GaBP2 (space group P3m1) / PET-OMAD-S (machine-learned potential) / compression modulus 107 GPa
V5Ge (space group Cmmm), on the lattice of V5Sn / PET-OMat-S (machine-learned potential) / softest optical mode frequency at q = 0 (negative if unstable) 98.30 cm-1
ZrRuGa (space group P-62m) / HISS / mean density of states in a window of roughly ±0.2 eV centred on E_F 0.222 states/eV per atom
La2TeS (space group R3m) / r2SCAN+SOC (remark: doubtful: the average over energy may be far from the value at the Fermi level itself, and can even change the other way) / mean density of states in a window of roughly ±0.2 eV centred on E_F 0.184 states/eV per atom
Li2Mg2SbBi (space group P4mm) / PBEsol+D3 / formation energy per atom -0.5 eV atom⁻¹
HfCu4Al (space group F-43m) / DFT (PBEsol) / softest optical mode frequency at q = 0 (negative if unstable) 87.40 cm-1 / electron-phonon coupling parameter 0.358 / electronic MFP λ_e (T = 300 K) 5.346 nm
Ag2Al (space group C2/m) / PBEsol+D3 / mean density of states in a window of roughly ±0.2 eV centred on E_F 0.296 states/eV per atom
MgSbS (space group Pmn2_1) / MACE-MPA-0 (machine-learned potential) / Hill shear modulus 14.91 GPa / E_VRH 40.60 GPa / Poisson's ratio (Voigt–Reuss–Hill average) 0.362 / polycrystalline longitudinal sound velocity 4.024 km s⁻¹ / transverse wave speed c_T in a polycrystalline solid 1.872 km s⁻¹ / Θ_D (elastic) 220.1 K
RbPS3 (space group Immm) / DFT (PBEsol) / softest optical mode frequency at q = 0 (negative if unstable) 43.14 cm-1
ZrSnTe4 (space group I-4) / DFT (PBEsol) / Hill shear modulus 4.27 GPa / E_VRH 11.66 GPa / elastic stiffness c11 17.76 GPa / elastic stiffness c12 11.15 GPa / elastic stiffness c13 13.21 GPa / elastic stiffness c33 22.05 GPa
Sn2ZrS3Te3 (space group P3m1) / r2SCAN-L (remark: doubtful: it includes the strain energy of another functional's geometry) / formation energy per atom -0.6 eV atom⁻¹
Al5P2As2Sb (space group I-4m2) / DFT (r2SCAN) / volume per atom 23 A^3/atom
Nb3WO8 (space group Pm-3m), +1.6% uniaxial strain along [111] / PBEsol+DMFT / highest long-lived on-site d-electron moment in the paramagnetic (PM) phase 1.432 μB / largest equal-time local magnetic moment of any d shell 1.883 μB / mass enhancement m*/m 3.354
CsNa2RhCl6 (space group R-3), at 2 GPa / DFT (r2SCAN) / relative volume change -11.30 %
Fe5Ga (space group C2/m) / DFT (PBEsol) (remark: without LO-TO splitting) / highest Γ-point phonon frequency 333 cm-1
CsAuZnTe2 (space group Cmme) / PET-OMAD-S (machine-learned potential) / volume per atom 33 A^3/atom